Task: estimate the ωB97M-V/SMD//B3LYP-D4 result for the reaction of HF with Si(OH)F2–OSiH3 (model compound for SiO2) that cleaves the Si–O linkage in aqueous solution (no additional explicit waters, 1 M etchant, associative alternative to the lowest path found) (remark: this method missed its lab check).
Answer: ΔG‡(25 °C, largest rise from reactants or any earlier minimum) 100.3 kJ/mol

Q: What does rev-vdW-DF2 give for a layer of atomic O on the TiN(100) surface (oxygen coverage 5.6 nm⁻²) (remark: this method missed its lab check on pure metals; metastable, as a structure with a displaced host atom lies lower)?
A: The average adsorption energy per O atom relative to H2O(g) − H2(g), negative if exothermic is -0.05 eV.

Q: What does hybrid DFT (HSE06) give for Ga incorporated on the P sublattice in ZB indium phosphide (charge -1, spin 1/2, about C1 symmetry, nucleus: In with 1 Ga at 2.53 Å and 3 P at 2.57 to 2.61 Å, 2.53 Å from the atom with the most spin) (remark: the isotropic part lacks core polarization)?
A: The smallest-magnitude principal component of the indium-115 hyperfine interaction is 41.6 MHz, the ¹¹⁵In A-tensor principal component (middle in magnitude) is 48.4 MHz and the largest-magnitude principal component of the indium-115 hyperfine interaction is 85.7 MHz.

Q: What does rev-vdW-DF2 give for the band of the up-and-down vibration of H bonded to three Ru (one mode per cell) at the reacting site after the step SiHMe3 → SiMe3* + H* on pristine Ru(0001) slab (1.0 nm² per periodic cell) (remark: not checked against measurements; the product may have lower forms)?
A: The IR intensity per cell with the field normal to the surface is 0.0 km/mol.

Q: What does rev-vdW-DF2 give for atomic Cl adsorbed on Si-terminated tetragonal WSi2(112) precovered with 4.8 Cl per nm² (1.24 nm² cell) (remark: the surface itself rearranges)?
A: The q_Bader(ads) is -0.67 e, the work function shift upon adsorption is -0.16 eV and the highest harmonic wavenumber of the adsorbate is 268 cm-1.

Task: estimate the RPBE//rev-vdW-DF2 result for the reaction Ir(hfac)(CO)2(g) + O2(g) → Ir(s) + CF3CHO(g) + 3/2 CF2O(g) + 7/2 CO(g) (hfac: hexafluoroacetylacetonate) (remark: this method missed its lab check, putting depositions too far uphill).
Answer: ΔEel for the reaction -0.98 eV, ΔG at 200 °C with each gas at 1 bar -4.47 eV, ΔG at 300 °C with each gas at 1 bar -5.13 eV and ΔG at 400 °C with each gas at 1 bar -5.78 eV

Q: What does RPBE on r2SCAN geometries give for one impact of a neutral 35 eV Ar atom on surface obtained by adding 13.5 F atoms per nm² to pristine Si(100) with tilted dimers in p(2×2) order (impinging normally, impact parameters 0.72 Å (F, 1.0 Å above the top) and 1.81 Å (Si, 0.2 Å below the top), slab 0 K) (remark: not checked against measurements; one trajectory, not a mean)?
A: The residual energy change ΔE (relaxed slab and departed species at rest minus unperturbed slab and free projectile) is 4.59 eV.

Q: What does optB88-vdW//rev-vdW-DF2 give for the reaction HfCp2* + H* → Hf(Cp)* + CpH* on Si-terminated HfSi(210) (axes b < c < a) (remark: the same calculation in rev-vdW-DF2 missed its lab check; the saddle is only one stage's, and another may be higher; a lower path, on which other bonds change too, may exist; DFT didn't follow the whole path)?
A: The energy barrier measured from the isolated adsorbed reactants is 1.38 eV.